Randomly distributed substitutional Ge on W sites in wolfram (space group Im-3m, No. 229) (mean over directions with stationary atoms, 6.0 defects for every 100 sites of the host lattice) was studied in r²SCAN + Kubo-Greenwood on PBEsol geometries (remark: spin-orbit coupling, which is left out, would probably raise it), where its electrical resistivity in the T → 0 limit equals 76.0 micro-ohm cm and its residual electrical resistivity normalized by defect concentration equals 13 μΩ cm per % of sites.

a dangling bond on a Ge atom back-bonded to two Ge and one Si, near the interface between SiO2 and unstrained Si0.25Ge0.75(001) (0.5 Å into the Si0.25Ge0.75 from interface 2, total charge 0, reaction: Ge• + H2O → Ge-OH + H) was studied in DFT-HSE06 (remark: one path at one site in one model; the released atom ends up bonded, not free; an end point may not be fully relaxed; more than one step, with one saddle converged; not checked against measurements), where its Ea (forward) equals 1.93 eV.